We ran PET-OMAD-S (machine-learned potential) on AlZn3Ca2 (space group Cm) (remark: without LO-TO splitting) and found that its maximum zone-center phonon frequency (no LO-TO splitting) is 273 cm^-1.
When tetradymite-type Bi2Te2Se (space group R-3m) (+1.5% uniaxial strain along [1-100]) is calculated with DFT (LDA) (remark: doubtful: the gap is so narrow that the bands may be crossed or inverted), the calculated bandgap is 0.12 eV. In experiments on unstrained Bi2Te2Se (R-3m), the band gap is 0.3 eV.